Computed values

Crystal, Symmetry, System, Method, Computed bandgap [eV]
tantalum iron telluride TaFeTe2, P3m1, spins parallel, HSE06+D3(BJ), 0.00
GeSn4S2Te3, I4/mmm, -, r2SCANh, 0.00
potassium barium phosphide KBaP, F-43m, -2.4% biaxial strain in the (110) plane, DFT-HSE06, 1.82
TaNbV2Se6, R3, -, DFT-r2SCAN, 0.00
Rb2Hg3Ti2S8, P-1, -, DFT-PBEsol, 1.74
Ca2RuCoSn4 intermetallic, Amm2, "+1.5% biaxial strain in the (001) plane, other dimensions held", DFT-HSE06, 0.00
LiSbS2, Pnma, -, r2SCAN+D3(BJ), 1.96
cadmium zirconium nitride CdZrN2, I4_1/amd, -, DFT-r2SCAN, 0.94
AuIn2Bi intermetallic, R3m, -, DFT-HSE06, 0.00
TaHg3, P-6m2, -, DFT-HSE06, 0.00
Sc2RhCu intermetallic, Fm-3m, -, DFT-r2SCAN, 0.00
iron gold fluoride FeAu3F7, Cmmm, -, OFR2, 0.00
In3Ga4PAs6, R3m, -, vdW-DF-C09, 0.00
potassium thallium oxide KTlO, C2/m, -2.4% uniaxial strain along [010], evGW@r2SCAN, 2.41
ilmenite-type MnGeO3, R-3, "-1.5% biaxial strain in the (0001) plane, other dimensions held", DFT-r2SCAN, 2.18
barium tin oxide Ba6SnO8, Fm-3m, -, N12, 1.84
yttrium oxide Y5O7, C2/m, -, HISS, 0.00
Cd4MnS4Se, I-4, spins alternating (001) planes, DFT-HSE06, 2.26
Pd8Sn3 intermetallic, C2/m, +1.5% uniaxial strain along [100], DFT-HSE06, 0.00
cesium rubidium mercury telluride CsRbHgTe, P-43m, -, GW (G₀W₀@r2SCAN), 2.98
HfSnPt2Se8, P2/m, -, DFT (LDA), 0.22
Mn2Ir2Co2GaSi, P-4m2, -0.75% biaxial strain in the (001) plane, DFT-HSE06, 0.00
Pt3CoCu6Al2 intermetallic, Cm, -, DFT-HSE06, 0.00
In3GaAl2As6, C222, -, SCAN0, 1.87